First-principles data

G0W0@r2SCAN, with spin-orbit coupling where it matters, averaged at 300 K, over all directions predicts that 1T-hafnium(IV) sulfide (start: r²SCAN, carriers: electrons) has a ⟨m$_e$*⟩ (G₀W₀) of 0.65 mₑ.